Formula, Symmetry, Method, ρ_calc [g/cm3], Atomisation energy per atom [eV/atom]
W2ScCsO8, "P-3m1, trigonal", r2SCAN+rVV10, 4.81, 6.42